crystal	case	theory	remark	result
adsorbate-free Rh(111)	Si atom (bonded to 3 Cl and Si; one of 2 alike) of intact adsorbed Si2Cl6, surface coverage 1.01 nm⁻²	r²SCAN+rVV10	at best metastable, as a reacted form is lower	smallest bonded Si–Cl distance 2.06 Å; max. Si-Cl bond distance 2.07 Å; r(Si-Si) 2.36 Å; height h above the top non-H atom of the adsorbate-free slab 3.2 Å
isolated N⁰–Bi⁰ atom pair	lowest state identified, spin-unrestricted SCF	scalar-relativistic r²SCAN	-	expectation value of S² at a separation of 1.8 Å 0.00; expectation value of S² at a separation of 2 Å 0.67
Ir_4 supported on single-layer h-BN	lowest-energy isomer identified, without surface reaction	r²SCAN+rVV10	this method missed its lab check	energy gain per atom on clustering of isolated adatoms (positive if clustering is favourable) 2.75 eV; adatom detachment energy (one atom, final state an isolated adatom) 4.12 eV; energy per atom relative to the bulk metal 3.76 eV; energy released per atom on forming the adsorbed cluster from free gas-phase atoms (positive if exothermic) 3.81 eV; fragmentation energy, N → 2 + 2 atoms, both fragments adsorbed 4.60 eV
splitting of a C6 chain into CCCC and C2 (all adsorbed) on the (10$\bar{1}$5) face of ruthenium	chain-C6: a chain of bare carbon atoms	RPBE//rev-vdW-DF2	not checked against measurements	reaction energy with each species adsorbed separately -0.79 eV
bond-breaking step that turns adsorbed CH$_3$NCH into adsorbed CH$_2$NCH plus hydrogen adatom on Hf/N-terminated HfN(100)	-	harmonic transition-state theory on optB88-vdW//rev-vdW-DF2	the same calculation in rev-vdW-DF2 missed its lab check on barriers; the program warned about an electronic state	log10 of the forward rate coefficient in s⁻¹ at 200 °C 1.9; log10 of the forward rate coefficient in s⁻¹ at 300 °C 3.7; log10 of the forward rate coefficient in s⁻¹ at 400 °C 5.1; log10 of the reverse rate constant in s⁻¹ at 300 °C, per site at unit coverages 6.5
H* + MoO(OH)* → H$_2$O* + MoO* on Si-terminated Mo$_3$Si(110)	-	rev-vdW-DF2	this method missed its lab check; the saddle is only one stage's, and another may be higher; DFT didn't follow the whole path	energy barrier measured from the isolated adsorbed reactants 1.11 eV
surface-bound C$_2$H$_4$ on silicon-terminated NbSi$_2$(10$\bar{1}$2)	-	rev-vdW-DF2	this method missed its lab check on binding energies	adsorption free energy in the harmonic approximation at 200 °C and 10 Pa 0.11 eV; adsorption free energy in the harmonic approximation at 300 °C and 10 Pa 0.37 eV; adsorption free energy in the harmonic approximation at 400 °C and 10 Pa 0.63 eV
silicon (100)-(2×1) with a single chlorine on each dimer atom	etch step (*Si)2SiCl2 + Cl2(g) → (*Si)SiCl3 + *SiCl (Cl2 breaking the Si-Si back bond; once the site has reacted with 1 Cl2), 1.18 nm² supercell	HSE06-D3(BJ)//r²SCAN+rVV10	r2SCAN+rVV10 missed its lab check on barriers; a lower path may exist; includes the strain of a crowded layer	reaction barrier with respect to the adsorbed reactant 0.69 eV; energy of the transition state relative to the isolated reactants 0.47 eV; energy barrier for the back reaction 3.11 eV; E$_a$,overall (largest rise from any state to a later one) 0.69 eV
bare C54-TiSi2(001)	reaction Ru(tmm)(CO)3 → Ru(tmm)(CO)2* + CO* (Ru(tmm)(CO)3 = tricarbonyl(trimethylenemethane)ruthenium) at a full inhibitor layer of pyridine (bound by pyridine → C5H4N* + H*; 3.8 per nm²), less one molecule per cell,, 1.57 nm² cell	rev-vdW-DF2//r²SCAN+rVV10	not checked against measurements; the slab has a lower form; the top may be a constrained point on the way into the layer	apparent barrier (transition state vs. separated reactants) 1.69 eV; inhibitor-induced shift in transition-state energy (inhibited minus uninhibited surface, each at its best site) 3.95 eV
CH$_3$N(CH$_2$)NH$_2$* → CH$_3$N(CH)NH$_2$* + H* on Co(0001)	-	optB88-vdW//rev-vdW-DF2	the same calculation in rev-vdW-DF2 missed its lab check	activation barrier relative to the adsorbed reactant 0.60 eV
isolated Kr⁰–Rb⁰ atom pair	lowest state identified, atoms colliding head-on, vs. initial relative kinetic energy	scalar-relativistic MP2	not checked against measurements	apsis of the collision at 1000 eV 0.627 Å; apsis of the collision at 3000 eV 0.443 Å
hydroxyl-terminated α-Al$_2$O$_3$(0001) at a bridging OH coverage of 15.3 nm⁻²	Al atom (in C2H6Al; bonded to 2 C, and to 2 O of the surface) of the adsorbed product of the step O-SiMe3* + Al2Me6 → O-Al2Me5* + SiMe4 (earlier: SiMe3(NMe2) binds at O-H and loses NMe2 as HNMe2), surface coverage 0.73 nm⁻²	r²SCAN+rVV10	the product may have lower forms	smallest bonded Al–C distance 1.99 Å; max. Al-C bond distance 2.02 Å; minimum adsorbate–substrate bond length d(Al–O) 1.77 Å; maximum bond length r$_{max}$(Al–O_surf) 1.87 Å; height h above the top non-H atom of the adsorbate-free slab 1.4 Å
a-HfO$_2$ slab with 6.7 surface OH per nm²	reaction WCl5 → WCl4* + Cl*, surface cell area 1.19 nm²	HSE06-D3(BJ)//r²SCAN+rVV10	r2SCAN+rVV10 missed its lab check on barriers; a higher saddle may lie on the way; one patch of a glass that a learned potential made; other bonds change too	apparent barrier (transition state vs. separated reactants) -2.98 eV
(0001)-oriented wurtzite AlN between shorted (111)-oriented gold electrodes	8 cation layers thick, fcc Au strained to match the film, abrupt interfaces, single domain, layers numbered along the polarization direction	r²SCAN+rVV10	not checked against measurements; the electrode is strained by up to 6.6%	out-of-plane polar cation–anion displacement δ$_z$ in cation plane 7 0.57 Å; out-of-plane polar cation–anion displacement δ$_z$ in cation plane 8 0.62 Å
Zn and Zr co-doped wurtzite AlN (8.33% and 8.33% of cation sites, respectively)	(0001) film, ε$_{xx}$ = ε$_{yy}$ = +2%, single SQS cell (Al$_{40}$Zn$_4$Zr$_4$N$_{48}$)	GGA-PBEsol	not checked against measurements	longitudinal acoustic velocity along c (open circuit) 8.88 km/s
bare AlN(0001)-2×2 surface with Al adatoms	reaction AlCH3(g) → AlCH3* (adsorption of a growth species), 1.00 nm² supercell	rev-vdW-DF2//r²SCAN+rVV10	not checked against measurements	adsorption energy (negative values indicate binding) -2.75 eV